Simulation summary

| Crystal | Case | Method | Remark | Result |
|---|---|---|---|---|
| an isolated pair of neutral Nb and Pt atoms | lowest electronic state found, head-on collision, by centre-of-mass energy | scalar-relativistic PBE0 | not checked against measurements | distance of closest approach r$_0$ at E = 300 eV 0.956 Å; distance of closest approach r$_0$ at E = 1000 eV 0.724 Å; distance of closest approach r$_0$ at E = 3000 eV 0.530 Å |
| isolated system of one neutral silicon atom and one neutral indium atom | lowest electronic state found, head-on collision, by centre-of-mass energy | scalar-relativistic LDA | not checked against measurements | distance of closest approach r$_0$ at E = 1 eV 1.838 Å; distance of closest approach r$_0$ at E = 3 eV 1.734 Å; distance of closest approach r$_0$ at E = 10 eV 1.536 Å; distance of closest approach r$_0$ at E = 30 eV 1.290 Å; distance of closest approach r$_0$ at E = 100 eV 1.013 Å; distance of closest approach r$_0$ at E = 300 eV 0.786 Å |
| isolated system of one neutral rubidium atom and one neutral indium atom | lowest electronic state found, head-on collision, by centre-of-mass energy | scalar-relativistic r2SCAN | not checked against measurements | distance of closest approach r$_0$ at E = 1000 eV 0.682 Å; distance of closest approach r$_0$ at E = 3000 eV 0.4797 Å |
| isolated system of one neutral strontium atom and one neutral tantalum atom | lowest electronic state found, head-on collision, by centre-of-mass energy | scalar-relativistic r2SCAN | not checked against measurements | distance of closest approach r$_0$ at E = 300 eV 0.937 Å; distance of closest approach r$_0$ at E = 1000 eV 0.692 Å; distance of closest approach r$_0$ at E = 3000 eV 0.511 Å |